First-principles data

monoclinic HfAuNaO3 [P21/m]; r2SCAN meta-GGA; ρ_calc: 8.52 g cm⁻³; E_hull (compound itself excluded from the hull): 82 meV atom⁻¹; E_coh per atom: 5.57 eV atom⁻¹
triclinic Co2B2O3Se3 [P1]; r2SCAN+rVV10; ρ_calc: 4.76 g cm⁻³; E_hull (compound itself excluded from the hull): 77 meV atom⁻¹; E_coh per atom: 5.31 eV atom⁻¹; total DOS at the Fermi energy: 0.18 per eV per atom
Mg3WN4 [Pmn21]; r2SCAN meta-GGA; net spin moment: 0.00 Bohr magnetons per atom
orthorhombic Cu2La3O7 [Cmcm]; r2SCAN+U; formation energy: -2.64 eV atom⁻¹
monoclinic YSbSe4 [Pc]; r2SCAN+rVV10; net spin moment: 0.00 Bohr magnetons per atom
orthorhombic iron diboride [Pnma]; r2SCAN meta-GGA; shear modulus: 255.2 GPa; Young's modulus: 608 GPa
rhombohedral VAlScFeN4 [R3m]; r2SCAN meta-GGA; formation energy: -1.17 eV atom⁻¹
Co3CuSb12 [R-3]; r2SCAN meta-GGA; volume per atom: 24.0 Å³/atom
monoclinic GaIn3Fe3MnO12 [C2/c]; r2SCAN+U; volume per atom: 11.4 Å³/atom
triclinic NbCrLaO7 [P-1], no spin; r2SCAN+rVV10; volume per atom: 14.1 Å³/atom
orthorhombic BPN2 [Pmn21]; r2SCAN meta-GGA; bulk modulus: 198 GPa
Ti6S [Cmcm]; r2SCAN meta-GGA; ρ_calc: 4.60 g cm⁻³; E_hull (compound itself excluded from the hull): 62 meV atom⁻¹; E_coh per atom: 4.90 eV atom⁻¹; total DOS at the Fermi energy: 0.99 per eV per atom
Zn3MoO5 [P1]; r2SCAN meta-GGA; ρ_calc: 5.79 g cm⁻³; E_hull (compound itself excluded from the hull): 63 meV atom⁻¹; E_coh per atom: 4.44 eV atom⁻¹
rhombohedral Ge2Sb4Se3 [R-3m]; r2SCAN+rVV10; net spin moment: 0.00 Bohr magnetons per atom
monoclinic Sr2As [P21/c]; r2SCAN+rVV10; formation energy: -1.11 eV atom⁻¹
triclinic Pa3In7O18 [P-1]; HSE06 hybrid DFT; computed smallest direct band-gap energy Eg,dir: 3.82 eV
BaPbGa2O5 [P2], no spin; r2SCAN+U; formation energy: -2.17 eV atom⁻¹
cubic GaMn22B6 [Fm-3m]; r2SCAN meta-GGA; bulk modulus: 108 GPa
Ca3TiO5 [Pnma]; r2SCAN meta-GGA; formation energy: -3.25 eV atom⁻¹
D03 GaFe3(211) surface; r2SCAN meta-GGA; surface energy σ: 2.03 J m-2
tetragonal SnFe4V2Ge [P4/mmm], double counting: fixed, bands: pbesol, kelvin: 600; PBEsol+DMFT at 600 K with a fixed double counting, paramagnetic; DMFT-calculated electronic gap of the paramagnet: 0.0 eV; mass renormalisation factor within DMFT: 2.18; electronic specific heat coefficient γ per formula unit from dynamical mean-field theory: 70.8 mJ/(mol K²); largest long-lived local moment along one axis in paramagnetic DMFT: 0.77 Bohr magnetons; largest equal-time local moment along one axis in DMFT: 1.85 Bohr magnetons
triclinic Fe8SiB15 [P1], no spin; r2SCAN meta-GGA; volume per atom: 7.4 Å³/atom
orthorhombic CoVB8 [P21212]; r2SCAN meta-GGA; net spin moment: 0.00 Bohr magnetons per atom
orthorhombic GeTeSe4 [Cmcm]; r2SCAN+rVV10; ρ_calc: 5.32 g cm⁻³; E_hull (compound itself excluded from the hull): 162 meV atom⁻¹; E_coh per atom: 2.89 eV atom⁻¹; total DOS at the Fermi energy: 0.12 per eV per atom